According to r2SCAN+rVV10, Ag1 Cu1 Sn1 Te4 Zn1(121) (I-4) has a surface energy of 0.5 J/m².